| Crystal | Space group | Case | Method | Remark | Surface formation energy [J/m2] |
|---|---|---|---|---|---|
| Mn3Fe | Pmmm | (102) surface | r2SCAN | - | 1.87 |
| Fe$_3$NiSi | P2$_1$3 | (100) face | r2SCAN | - | 2.36 |
| Mg$_2$TeSe | R3m | (01$\bar{1}$5) face | r2SCAN | may be polar | 0.58 |
| KAg$_4$F$_5$ | I4/m | (101) face | r2SCAN+rVV10 | - | 0.57 |
| RuIr | P$\bar{6}$m2 | (10$\bar{1}$1) face | r2SCAN | - | 2.93 |
| Sn5S6 | C2/m | (20-1) surface | r2SCAN | - | 0.16 |
| scheelite-type calcium selenate | - | (114) face | r2SCAN+rVV10 | - | 0.81 |
| Ho(TeO3)Cl | Pnma | (101) surface | r2SCAN+rVV10 | - | 0.65 |
| Y3MgN | Imma | (101) surface | r2SCAN | - | 1.05 |
| Cs$_3$Au$_3$As$_2$ | R$\bar{3}$m | (0001) face | r2SCAN | may be polar | 0.32 |
| KHS$_3$ | P2$_1$ | (101) face | r2SCAN+rVV10 | - | 0.31 |
| LiAg$_2$F$_4$ | Fddd | (131) face | r2SCAN | - | 0.32 |
| Hf$_2$Fe$_3$Si | P6$_3$/mmc | (11$\bar{2}$2) face | r2SCAN+rVV10 | - | 2.82 |
| Lu3AlO6 | R-3 | (12-32) surface | PBEsol | - | 1.54 |
| rosiaite-type strontium metaantimonate | - | (2$\bar{1}$$\bar{1}$2) face | r2SCAN | - | 1.08 |
| NaZn$_2$GaSe$_4$ | I$\bar{4}$ | (110) face | r2SCAN+rVV10 | perhaps lowered by a distortion | 0.46 |
| Sc$_2$Al | P6$_3$/mmc | (10$\bar{1}$3) face | r2SCAN | - | 1.49 |
| trititanium aluminide | P6$_3$/mmc | (30$\bar{3}$1) face | r2SCAN | - | 2.19 |
| RbNaPbO$_3$ | P2$_1$/m | (101) face | r2SCAN+rVV10 | - | 0.53 |
| Rb$_3$AuPb$_4$ | Pmmn | (100) face | r2SCAN | - | 0.24 |
| ScGaO$_3$ | P6$_3$cm | (21$\bar{3}$0) face | r2SCAN | - | 1.29 |
| TbCuSi$_2$ | Cmcm | (061) face | r2SCAN | - | 1.10 |
| Ca2ScSbO6 | P21/c | (10-1) surface | r2SCAN | - | 1.47 |
| Ca4Rh7Bi6 | Im-3m | (111) surface | r2SCAN | - | 0.91 |
| Ba$_4$Ti$_{11}$O$_{26}$ | P1 | (011) face | r2SCAN+U | - | 0.95 |
| MnAl$_2$Si | P6$_3$/mmc | (20$\bar{2}$1) face | r2SCAN | - | 1.54 |
| In$_2$SbP | I$\bar{4}$2d | (110) face | r2SCAN | - | 0.55 |
| La$_4$As$_3$ | I$\bar{4}$3d | (211) face | r2SCAN+rVV10 | - | 1.09 |
| HfSbTe | Immm | (010) face | r2SCAN | perhaps lowered by a distortion | 0.50 |
| Ca$_3$Al$_2$P$_4$ | C2/c | (10$\bar{1}$) face | r2SCAN | - | 0.65 |
| Zr$_2$CuGeSi$_3$ | Cmcm | (170) face | r2SCAN | - | 1.63 |
| AgInI4 | I-4 | (001) surface | r2SCAN+rVV10 | - | 0.22 |